Task: estimate the PBEsol on HSE06 geometries result for the (Mn_Ga + N_i) complex in gallium nitride (charge +1, spin 2, about Cs symmetry, nucleus: Mn with 5 N at 1.83 to 2.03 Å, part of the defect and with the most spin) (remark: transition-metal guests' couplings missed their lab check; a state with opposed spins is lower; not HSE06's ground state; the orbital term is left out, and may be large).
Answer: isotropic part of the manganese-55 hyperfine interaction -63.1 MHz and axial hyperfine constant b(⁵⁵Mn) (A∥ = A_iso + 2b) -19.8 MHz

Task: estimate the r2SCAN on HSE06 geometries result for Mn_B in c-boron nitride (charge 0, spin 2, about D2d symmetry, nucleus: Mn with 4 N at 1.81 to 1.82 Å, part of the defect and with the most spin) (remark: transition-metal guests' couplings missed their lab check; the ground state is unsure; the orbital term is left out, and may be large).
Answer: isotropic part of the manganese-55 hyperfine interaction -50.3 MHz and axial hyperfine constant b(⁵⁵Mn) (A∥ = A_iso + 2b) 9.09 MHz